Calculated properties

We ran DFT-HSE06 on rhombohedral AuCuO2 (No. 166) and found that its formation energy is 0.22 eV per atom.